DFT results

compound	symmetry	case	functional	mean nearest-neighbor separation [Å]	shortest C–neighbor distance in the first coordination shell [Å]	distance from C to its farthest first-shell neighbor [Å]
C4N5Se3	#2	biaxially strained by +2% in the (001) plane, cell otherwise fixed	r²SCAN+D3(BJ)	1.476	1.317	1.464